First-principles data

With PET-OMAD-S (machine-learned potential), we obtain for K₄HBr₃ in Pm3̄m (remark: doubtful: the cell and its end members may not have kept one structure) a KBr–KH mixing energy (Fm3̄m endmembers as reference) of 31.92 meV per atom.